* O-deficient Sr-doped monoclinic HfO$_2$ (P21/c), 3.12% of cations replaced by Sr, 1.56% of O sites vacant to balance the dopant and 1.56% more vacant and uncompensated, fully relaxed Hf$_{31}$SrO$_{62}$ supercell, one special quasi-random structure: LDA (remark: not checked against measurements) ε$_r$^S (static, mean) 17.7, one third of the trace of the optical dielectric tensor 5.17, lowest eigenvalue of the clamped static dielectric tensor 14.4, second-largest principal static permittivity at constant strain 18.5, largest principal static ε$_r$ at constant strain 20.1